DFT results

r²SCAN+rVV10 gives the band of the Si-O stretch of OH bonded to Si (mixed with the bend of OH bonded to Si; motion of the slab's own bonds; the lower in wavenumber of 2 such; one mode per cell) at the reacting site after the step O-HfCl3* + H2O2 → O-HfCl2(OOH)* + HCl (earlier: HfCl4 binds at O-H and loses Cl as HCl) on α-cristobalite SiO2(101) with 4.9 single silanols per nm² (1.6 nm² cell) (remark: not checked against measurements; the product may have lower forms) an IR intensity per cell with the field normal to the surface of 76 km/mol. rev-vdW-DF2 gives the band of the rock of CH2 bonded to C and N (mixed with the rock of CH3 bonded to C; 6 modes per cell) at the reacting site after the step Si-H* + Hf(NEt2)4 → Si-Hf(NEt2)3* + HNEt2 on H-passivated Si(100)-2×1 surface made up of H–Si–Si–H dimers (1.2 nm² per periodic cell) (remark: not checked against measurements; the product may have lower forms) an IR intensity per cell with the field normal to the surface of 1.6 km/mol. DFT (PBEsol) gives the band of the antisymmetric N-H stretch of hydrogen-bonded NH2 bonded to Hf and Si (one mode per cell) at the reacting site after the step N-HfCl3* + N2H4 → N-HfCl2(NHNH2)* + HCl (earlier: HfCl4 binds at N-H and loses Cl as HCl) on (0001) surface of β-Si₃N₄ bearing 6.0 NH₂ and 6.0 NH per square nanometer (1.5 nm² per periodic cell) (remark: not checked against measurements; the product may have lower forms) an IR intensity per cell with the field normal to the surface of 0.0 km/mol. DFT (PBEsol) gives the band of the rock of CH3 bonded to N (mixed with the bend of OH bonded to two Al; antisymmetric N-C stretch of CH3 bonded to N; the 2nd highest in wavenumber of 3 such; 2 modes per cell) at the reacting site after the step O-H* + SiMe2(NMe2)2 → O-SiMe2(NMe2)* + HNMe2 on hydroxyl-terminated α-Al₂O₃(0001) (15.3 μ-OH/nm²) (1.4 nm² per periodic cell) (remark: not checked against measurements; the product may have lower forms; rough, from few k-points) an in-plane infrared intensity Ix + Iy per cell of 42 km/mol.